DFT results

Σ27 (115)[1-10] symmetric tilt GB in fcc Cu containing W, 1.0 solute atoms per nm² / r²SCAN (remark: this method missed its lab check; may depend on the cell's size) / lowest segregation energy E_seg,min with respect to the most stable solute site in bulk Cu (negative if bound) -0.42 eV